crystal & case & method & remark & result \\
\hline
BCl$_{3}$/h-BN (freestanding monolayer) & molecularly adsorbed at 0.74 per nm² & RPBE-D3//r2SCAN+rVV10 & not checked against measurements & adsorption energy, negative when adsorption is favourable -0.31 eV \\
Al/Ir-terminated IrAl(110) with adsorbed CO & - & RPBE//rev-vdW-DF2 & the same calculation in rev-vdW-DF2 missed its lab check & surface binding energy of the adsorbate, E$_{b}$ (negative if bound) -1.85 eV; E$_{form}$ (ref. CH$_{4}$(g), H$_{2}$O(g), H$_{2}$(g)) 0.86 eV \\
GeCl$_{4}$-adsorbed hydroxylated m-HfO$_{2}$ (-111) surface, 2.3 bridging and 2.3 terminal OH groups/nm² & molecularly adsorbed at 0.76 per nm² & r2SCAN+rVV10 & not checked against measurements; at best metastable, as a reacted form is lower in r2SCAN+rVV10 & adsorption energy, negative when adsorption is favourable -1.53 eV \\
AlMe2Cl adsorbed on bare anatase TiO2(101) & coverage 0.86 per nm², intact & RPA@PBEsol//r2SCAN+rVV10 & not checked against measurements; counts from the monomer, though the vapour can be largely dimers & adsorption energy, negative when adsorption is favourable -1.81 eV \\
NH$_{2}$/(2×1)-O/W(110) with half a monolayer of threefold-site O & molecularly adsorbed at 0.88 per nm² & RPBE & not checked against measurements & adsorption energy, negative when adsorption is favourable -3.07 eV \\
TaF4 adsorbed on Si-terminated TaSi2(10-12) & - & rev-vdW-DF2 & this method missed its lab check & surface binding energy of the adsorbate, E$_{b}$ (negative if bound) -2.35 eV; reaction energy of formation from solid tantalum, gaseous HF and gaseous H$_{2}$ -5.23 eV \\
HBr adsorbed on Si-terminated ZrSi2(021) (axes c < a < b) & - & optB88-vdW//rev-vdW-DF2 & the same calculation in rev-vdW-DF2 missed its lab check; some starts fell apart, so it may be short-lived & surface binding energy of the adsorbate, E$_{b}$ (negative if bound) -0.35 eV \\
S adatom on H-terminated Si(100)-(2×1) (one H per dimer atom) & 0.85 adsorbates per nm² & HSE06-D3//r2SCAN+rVV10 & not checked against measurements; a bond of the surface opens & adsorption energy, negative when adsorption is favourable -4.51 eV \\
CH3NCH2 adsorbed on Si/Ti-terminated Ti5Si3(0001) & - & r2SCAN+rVV10//rev-vdW-DF2 & the same calculation in rev-vdW-DF2 missed its lab check; run without spin, with rev-vdW-DF2's change with spin added; the program warned about an electronic state & surface binding energy of the adsorbate, E$_{b}$ (negative if bound) -3.06 eV; E$_{form}$ (ref. CH$_{4}$(g), NH$_{3}$(g), H$_{2}$(g)) 0.43 eV \\
PhSH adsorbed on α-cristobalite SiO2(101) with 2.4 OSiMe3 and 2.4 OH per nm² & molecularly adsorbed at 0.61 per nm² & RPBE-D3//r2SCAN+rVV10 & not checked against measurements; distant slab atoms move, so it may depend on the cell's size; one of several forms of this termination & adsorption energy, negative when adsorption is favourable -0.59 eV \\
NiCp2 adsorbed on Ni/Si-terminated NiSi(111) precovered with 1.9 (Cp) per nm² & cell cross-section 1.54 nm^2 & RPBE//rev-vdW-DF2 & the same calculation in rev-vdW-DF2 missed its lab check on clean surfaces & surface binding energy of the adsorbate, E$_{b}$ (negative if bound) -0.13 eV; ΔΔE_ads vs. clean surface (positive = weaker binding) 0.54 eV \\
CH$_{3}$CH$_{2}$CH$_{3}$/Cu(111) & - & RPBE//rev-vdW-DF2 & the same calculation in rev-vdW-DF2 missed its lab check & surface binding energy of the adsorbate, E$_{b}$ (negative if bound) 0.23 eV; ΔE$_{form}$ (ref. CH$_{4}$(g) and H$_{2}$(g)) 1.83 eV \\
AlF$_{3}$/Mo(321) & - & rev-vdW-DF2 & this method missed its lab check & surface binding energy of the adsorbate, E$_{b}$ (negative if bound) -2.65 eV; reaction energy of formation from solid aluminum, gaseous HF and gaseous H$_{2}$ -6.37 eV \\
Rh(acac)3 adsorbed on Rh(111) precovered with 0.6 acac per nm² & 1.57 nm² cell, acac: acetylacetonate & optB88-vdW//rev-vdW-DF2 & the same calculation in rev-vdW-DF2 missed its lab check on clean surfaces & surface binding energy of the adsorbate, E$_{b}$ (negative if bound) -2.65 eV; ΔΔE_ads vs. clean surface (positive = weaker binding) -0.13 eV \\
NH$_{3}$ adsorbate on Ru(0001) precovered with ethylcyclopentadienyl at an areal density of 1.3 nm⁻² & cell cross-section 1.59 nm^2 & r2SCAN+rVV10//rev-vdW-DF2 & the same calculation in rev-vdW-DF2 missed its lab check on clean surfaces & surface binding energy of the adsorbate, E$_{b}$ (negative if bound) -1.10 eV \\
SiCl$_{3}$N(C(CH$_{3}$)(NCH$_{3}$))(CH$_{3}$)* on CoSi$_{2}$(111) (Si-terminated) & - & r2SCAN+rVV10//rev-vdW-DF2 & the same calculation in rev-vdW-DF2 missed its lab check; a lower, chelated state may have been missed & surface binding energy of the adsorbate, E$_{b}$ (negative if bound) -0.84 eV; E$_{f}$ vs. CH$_{4}$(g), NH$_{3}$(g), SiH$_{4}$(g), HCl(g) and H$_{2}$(g) 1.09 eV \\
clean AlN(10-10) with adsorbed HfCl$_{4}$ & molecularly adsorbed at 1.08 per nm² & ωB97M-V//r2SCAN+rVV10 & not checked against measurements & adsorption energy, negative when adsorption is favourable -5.31 eV \\
Al(CH$_{3}$CH(CH$_{2}$)CH$_{3}$)3* on Al/Rh-terminated RhAl(110) & - & r2SCAN+rVV10//rev-vdW-DF2 & the same calculation in rev-vdW-DF2 missed its lab check; some starts fell apart, so it may be short-lived & surface binding energy of the adsorbate, E$_{b}$ (negative if bound) -2.06 eV; reaction energy of formation from solid aluminum, gaseous CH$_{4}$ and gaseous H$_{2}$ 6.71 eV \\
EtOH adsorbed on β-Si3N4(0001) with 6.0 OH and 6.0 NH per nm² & molecularly adsorbed at 0.67 per nm² & r2SCAN+rVV10 & not checked against measurements; the surface is metastable, as it has a lower form & adsorption energy, negative when adsorption is favourable -0.79 eV \\
methanol adsorbed on clean InP(110) & molecularly adsorbed at 0.68 per nm² & RPBE-D3//r2SCAN+rVV10 & the same calculation in r2SCAN+rVV10 missed its lab check & adsorption energy, negative when adsorption is favourable -0.77 eV \\
octafluorocyclobutane adsorbed on bare Co(0001) & molecularly adsorbed at 1.19 per nm² & vdW-DF2 & the same calculation in r2SCAN+rVV10 missed its lab check & adsorption energy, negative when adsorption is favourable -0.31 eV \\
AlMe2Cl adsorbed on bare Ti(0001) & coverage 0.84 per nm², intact & vdW-DF2 & the same calculation in r2SCAN+rVV10 missed its lab check; counts from the monomer, though the vapour can be largely dimers; at best metastable, as a reacted form is lower in r2SCAN+rVV10 & adsorption energy, negative when adsorption is favourable -0.91 eV \\
imidazole adsorbed on bare RuO2(110) & coverage 0.85 per nm², intact & rev-vdW-DF2 & the same calculation in r2SCAN+rVV10 missed its lab check & adsorption energy, negative when adsorption is favourable -2.07 eV \\
N$_{2}$ adsorbed on tetragonal MoSi$_{2}$(110) with mixed Mo/Si termination & - & optB88-vdW//rev-vdW-DF2 & the same calculation in rev-vdW-DF2 missed its lab check & surface binding energy of the adsorbate, E$_{b}$ (negative if bound) -1.00 eV; ΔE$_{form}$ (ref. NH$_{3}$(g) and H$_{2}$(g)) 0.55 eV \\
Ru(chd)(CO)3 adsorbed on Al-terminated RuAl(100) precovered with 14.9 Al per nm² & 1.61 nm² cell, chd: 1,3-cyclohexadiene & RPBE//rev-vdW-DF2 & the same calculation in rev-vdW-DF2 missed its lab check on clean surfaces; the surface itself rearranges; the layer is metastable & surface binding energy of the adsorbate, E$_{b}$ (negative if bound) 0.56 eV \\
chlorine adatom on a clean rhenium (0001) surface & 0.95 adsorbates per nm² & r2SCAN+rVV10 & this method missed its lab check & adsorption energy, negative when adsorption is favourable -4.13 eV; adsorption energy with respect to 1/2 Cl$_{2}$(g) -2.82 eV \\
trisilylamine adsorbed on hydroxylated monoclinic ZrO2(-111), with 4.5 bridging OH per nm² & molecularly adsorbed at 0.75 per nm² & ωB97M-V//r2SCAN+rVV10 & not checked against measurements & adsorption energy, negative when adsorption is favourable -1.54 eV \\
CH$_{3}$C(CH$_{2}$)NH$_{2}$ adsorbed on the (111) facet of NiSi$_{2}$ with Si as the terminating layer & - & r2SCAN+rVV10//rev-vdW-DF2 & the same calculation in rev-vdW-DF2 missed its lab check & surface binding energy of the adsorbate, E$_{b}$ (negative if bound) -1.33 eV; E$_{form}$ (ref. CH$_{4}$(g), NH$_{3}$(g), H$_{2}$(g)) 2.31 eV \\
NF2 adsorbed on hydroxylated α-Al2O3(0001), with 15.3 bridging OH per nm² & coverage 0.73 per nm², intact & r2SCAN+rVV10 & not checked against measurements & adsorption energy, negative when adsorption is favourable -0.25 eV \\
H2S adsorbed on fluorinated MgO(111), with 13.1 bridging F per nm² & molecularly adsorbed at 1.09 per nm² & ωB97M-V//r2SCAN+rVV10 & not checked against measurements & adsorption energy, negative when adsorption is favourable -0.14 eV \\
SiMe3Cl adsorbed on bare bixbyite In2O3(111) & molecularly adsorbed at 0.56 per nm² & HSE06-D3//r2SCAN+rVV10 & not checked against measurements; at best metastable, as a reacted form is lower in r2SCAN+rVV10 & adsorption energy, negative when adsorption is favourable -1.06 eV \\
SiMeCl3 adsorbed on bare NiAl(110) & molecularly adsorbed at 1.08 per nm² & vdW-DF2 & the same calculation in r2SCAN+rVV10 missed its lab check; at best metastable, as a reacted form is lower in r2SCAN+rVV10 & adsorption energy, negative when adsorption is favourable -0.36 eV \\